We ran PET-OMat-S (machine-learned potential) on Ti2Ni7 in Fmmm and found that its lowest optical phonon at the zone centre (negative if imaginary) is -62.57 cm⁻¹.
We ran rVV10 on Pb2NbTaO6 in P4/mmm (at 4 GPa) and found that its density of states within about 0.2 eV of the Fermi level is 0.425 states/eV per atom.
When NbWRu2Rh2 in Imm2 is calculated with TM, the density of states within about 0.2 eV of the Fermi level is 1.302 states/eV per atom.
When ScZr4TiSn4 in P4/m is calculated with PBEsol, the bulk modulus is 109 GPa.
When Pt5Zn3 in R-3m is calculated with MACE-MPA-0 (machine-learned potential), the lowest optical phonon at the zone centre (negative if imaginary) is 35.29 cm⁻¹.
When Ti6PdPt in Pm-3 is calculated with LDA, the density of states within about 0.2 eV of the Fermi level is 1.323 states/eV per atom.
We ran LDA on SrSe2 in Pnnm and found that its volume is 30.9 Å³/atom.
When C6H11NSe5 in P1 (pressure: 2 GPa) is calculated with HSE06+D3, the theoretical smallest direct gap is 2.303 eV.
When Pd2AlSn in P2_1/c (uniaxial strain ∥ [001]: -1.6%) is calculated with r²SCAN+D3(BJ)-ATM, the volume is 17.1 Å³/atom.
We ran LDA on Mn2InTaO6 in R3 and found that its net moment is 0.00 μB/atom.
When CrPTe3 in C2/m (+2% biaxial strain in the (001) plane) is calculated with LDA, the density of states within about 0.2 eV of the Fermi level is 0.367 states/eV per atom, the spin polarisation near the Fermi level is -2.87 % and the largest spin moment on one atom is 3.288 μB.
We ran r2SCAN on Cd6S2Se3Te in Pm (+1.6% uniaxial strain along [001]) and found that its longest distance from Te to its first shell of neighbours is 2.817 Å and its mean transverse strain is -0.490 %.
We ran r2SCAN on Pd2PtC2 in C2 (-3% (010) biaxial strain) and found that its longest distance from Pd to its first shell of neighbours is 2.261 Å and its strain normal to the (010) plane is 4.529 %.
We ran PBEsol on Mg2CdZn4O7 in R3m (uniaxial strain ∥ [0001]: -1.5%) and found that its theoretical band gap is 0.51 eV.
When TlGaSTe in P3m1 (+3% (0001) biaxial strain) is calculated with vdW-DF3-opt1, the density of states within about 0.2 eV of the Fermi level is 0.106 states/eV per atom, the energy relative to the unstrained cell is 8.556 meV/atom and the mean in-plane stress, positive in tension is 1.654 GPa.
We ran MACE-MPA-0 (machine-learned potential) on TlRbLa2O4 in P-6m2 (remark: without LO-TO splitting) and found that its top optical phonon is 430 cm-1.